PBEsol on r2SCAN+rVV10 geometries predicts that a free-standing (101) film of 6 cation layers cut from tetragonal (P42/nmc) ZrO2 (indexed on a 3.6 × 3.6 × 5.2 Å cell, bare, doped with 2 Al for Zr and 1 O vacancy per 45 Å² cell, dopants in the middle layers) (remark: not checked against measurements; the doped film is only metastable) has a ΔE_sol vs. corundum and monoclinic ZrO2 of 1.141 eV per Al and a size of the change in the vacuum-level discontinuity caused by doping of 0.08 eV. r2SCAN on r2SCAN+rVV10 geometries gives a free-standing (101) film of 6 cation layers cut from tetragonal (P42/nmc) HfO2 (indexed on a 3.6 × 3.6 × 5.2 Å cell, bare, doped with 2 Al for Hf and 1 O vacancy per 45 Å² cell, dopants in the second cation layer) (remark: not checked against measurements; the doped film is only metastable) a ΔE_sol vs. corundum and monoclinic HfO2 of 0.540 eV per Al and an E_vac offset change vs. undoped film (dopant-side face − far face) of -0.84 eV.